Calculated properties

With r²SCAN, we obtain for Pd at the Si position in zincblende SiC (charge +2) a d(Pd–C) for the 4 closest C atoms of 2.02 Å and a longitudinal force constant Φ_L(Pd–C) for the 4 C atoms nearest to Pd of 7.4 eV/Å².
With r²SCAN, we obtain for a substitutional Pd dopant in cubic diamond (C) (charge +1, 1 unpaired electron) (remark: rough, as its spin state depends on the k-points) a d(Pd–C) for the 4 closest C atoms of 1.86 Å and a longitudinal force constant Φ_L(Pd–C) for the 4 C atoms nearest to Pd of 25.9 eV/Å².